Calculated properties

TM run on BaIrRhO6 (P312), neutral O interstitial, 27-atom cell finished: density of states within about 0.4 eV of the Fermi energy = 0.601 states/eV per atom
r²SCAN+SOC run on Ir2Si (Pnma) (remark: doubtful: it includes the strain energy of another functional's geometry) finished: E_f = -0.46 eV/atom
PBEsol run on Al5P2As2Sb (R3m) finished: θD from the mean sound velocity = 394.8 K
MACE-MPA-0 (machine-learned potential) run on marcasite-type ruthenium dinitride, point defect Br(N), 1 of 16 replaced finished: ΔE_sub = 2.60 eV